With DFT-PBEsol, we obtain for the (0001) facet of alpha-scandium (t_film = 10.2 Å) an electronic DOS in a window of about ±0.2 eV centered on the Fermi energy of 2.672 states/eV per atom.
Calculations on a (0001) film of Cu (about 14 Å thick, with Co for the outermost Cu) with optB88-vdW yield an electronic DOS in a window of about ±0.2 eV centered on the Fermi energy of 0.742 states/eV per atom, a spin polarization near the Fermi level of -56.87 % and a largest atomic spin magnetic moment of 1.676 μB.
Calculations on the (010) facet of orthorhombic Si4TiV (space group Amm2) (t_film = 8.6 Å) with DFT-PBEsol yield an electronic DOS in a window of about ±0.2 eV centered on the Fermi energy of 0.553 states/eV per atom.
Calculations on the (100) facet of orthorhombic Ge2IrPt (space group Pmn21) (t_film = 5.5 Å) with DFT-r2SCAN (remark: doubtful) yield an electronic DOS in a window of about ±0.2 eV centered on the Fermi energy of 0.474 states/eV per atom.
With rev-vdW-DF2, we obtain for the (110) facet of tetragonal HfN3Zr2 (space group I4/mmm) (t_film = 4.6 Å) an electronic DOS in a window of about ±0.2 eV centered on the Fermi energy of 0.465 states/eV per atom.
With DFT-PBEsol, we obtain for rutile-type osmium dioxide an electronic DOS in a window of about ±0.2 eV centered on the Fermi energy of 0.483 states/eV per atom.
With RPBE, we obtain for the (100) facet of orthorhombic ordered Hf0.5Ti0.5Si (space group Pmn21) (t_film = 5.5 Å) an electronic DOS in a window of about ±0.2 eV centered on the Fermi energy of 0.507 states/eV per atom.
Calculations on the (010) facet of orthorhombic ordered W0.75Mo0.25 (space group Cmmm) (t_film = 6.7 Å) with DFT-PBEsol (remark: doubtful) yield an electronic DOS in a window of about ±0.2 eV centered on the Fermi energy of 0.897 states/eV per atom.